Simulation summary

Calculations on the product adduct in the gas-phase ligand-exchange reaction of Mo(C2H5)Cl3 with Zn(C2H5)2 to give Mo(C2H5)2Cl2 and Zn(C2H5)Cl (in the S = 1 spin state) with ωB97X-D3(BJ) yield a Zn-Cl distance (bond that the reaction forms) of 2.28 Å and a Zn-Cl Mayer bond order (bond that the reaction forms) of 0.58.